First-principles data

crystal, space group, method, result
Ga3 Ge1 Pd2 Sc2, #8, r2SCAN, mean Bader charge on scandium atoms 1.57 e; mean Bader charge on palladium atoms -1.13 e; mean Bader charge on gallium atoms -0.12 e; mean Bader charge on germanium atoms -0.50 e
Ca1 Hf1 Se3, #194, r²SCAN+rVV10, mean Bader charge on calcium atoms 1.64 e; mean Bader charge on hafnium atoms 2.01 e; mean Bader charge on selenium atoms -1.21 e
Ga1 La3 O1 S5, #62, r2SCAN, mean Bader charge on lanthanum atoms 1.99 e; mean Bader charge on gallium atoms 1.32 e; mean Bader charge on oxygen atoms -1.34 e; mean Bader charge on sulfur atoms -1.19 e
In2 Ir1 Mg6, #189, r2SCAN, mean Bader charge on magnesium atoms 1.46 e; mean Bader charge on iridium atoms -4.24 e; mean Bader charge on indium atoms -2.25 e